Calculated properties

1. MoOBr adsorbed on Mo(110): r²SCAN+rVV10//rev-vdW-DF2 (remark: the same calculation in rev-vdW-DF2 missed its lab check on binding energies) harmonic free energy of adsorption at 10 Pa (200 °C) -4.62 eV, harmonic free energy of adsorption at 10 Pa (300 °C) -4.32 eV, harmonic free energy of adsorption at 10 Pa (400 °C) -4.03 eV